Simulation summary

crystal	symmetry	method	remark	result
Pt₅Gd	P6/mmm, #191	r2SCAN	-	maximum magnetic moment on an individual atom 7.02 μ_B; saturation magnetization 0.75 T; magnitude of the spin polarisation of the Fermi-level density of states 3 %; E(lowest non-FM order) − E(FM) 1 meV per magnetic atom
MnGeF₆	R-3, #148	r2SCAN+U	-	maximum magnetic moment on an individual atom 4.29 μ_B; saturation magnetization 0.00 T; E(lowest non-FM order) − E(FM) -2 meV per magnetic atom
CrAsS	Pca2₁, #29	r2SCAN	-	maximum magnetic moment on an individual atom 2.85 μ_B; saturation magnetization 0.66 T; E(lowest non-FM order) − E(FM) 38 meV per magnetic atom
NaO₃	Imm2, #44	HSE06	-	maximum magnetic moment on an individual atom 0.31 μ_B; saturation magnetization 0.00 T; E(lowest non-FM order) − E(FM) -3 meV per magnetic atom
Co₂BaSe₃	Cmcm, #63	r2SCAN+rVV10	-	maximum magnetic moment on an individual atom 2.08 μ_B; saturation magnetization 0.00 T; E(lowest non-FM order) − E(FM) -88 meV per magnetic atom
MnLiSe₂	P3m1, #156	r2SCAN	-	maximum magnetic moment on an individual atom 3.91 μ_B; saturation magnetization 0.49 T; magnitude of the spin polarisation of the Fermi-level density of states 100 %; E(lowest non-FM order) − E(FM) 28 meV per magnetic atom
MnIBr	P3m1	r2SCAN+rVV10	-	maximum magnetic moment on an individual atom 4.49 μ_B; saturation magnetization 0.00 T; E(lowest non-FM order) − E(FM) -4 meV per magnetic atom
Mn₃F₈	P-1, #2	r2SCAN+U	-	maximum magnetic moment on an individual atom 4.16 μ_B; saturation magnetization 1.02 T; E(lowest non-FM order) − E(FM) 3 meV per magnetic atom
NaMoF4	C2/c	HSE06	-	maximum magnetic moment on an individual atom 1.62 μ_B; saturation magnetization 0.00 T
Cs2MnI6	Fm-3m	PBE	-	maximum magnetic moment on an individual atom 3.23 μ_B; saturation magnetization 0.00 T; E(lowest non-FM order) − E(FM) -5 meV per magnetic atom
CrThN2H	P42/mnm	r2SCAN+rVV10	-	maximum magnetic moment on an individual atom 2.11 μ_B; saturation magnetization 0.00 T; magnitude of the spin polarisation of the Fermi-level density of states 0.0 %; E(lowest non-FM order) − E(FM) -108 meV per magnetic atom
Li4MnFe3O8	C2/m	r2SCAN+U	-	maximum magnetic moment on an individual atom 3.98 μ_B; saturation magnetization 0.88 T; E(lowest non-FM order) − E(FM) -21 meV per magnetic atom
Al₄Pt₄Ce	I4/m, #87	r2SCAN	the magnetic order is undecided	maximum magnetic moment on an individual atom 1.06 μ_B; saturation magnetization 0.00 T; magnitude of the spin polarisation of the Fermi-level density of states 0.0 %; E(lowest non-FM order) − E(FM) -1 meV per magnetic atom
CrNiLiO₄	Imma, #74	r2SCAN	-	maximum magnetic moment on an individual atom 1.57 μ_B; saturation magnetization 0.17 T; magnitude of the spin polarisation of the Fermi-level density of states 100 %; E(lowest non-FM order) − E(FM) -25.4 meV per magnetic atom
Ti₂PBr₂	R-3m, #166	r2SCAN+D3	-	maximum magnetic moment on an individual atom 0.56 μ_B; saturation magnetization 0.00 T; magnitude of the spin polarisation of the Fermi-level density of states 0.0 %; E(lowest non-FM order) − E(FM) -11 meV per magnetic atom
Ni₂CdF₇	C2/c, #15	r2SCAN+U	-	maximum magnetic moment on an individual atom 1.69 μ_B; saturation magnetization 0.00 T; E(lowest non-FM order) − E(FM) -11.7 meV per magnetic atom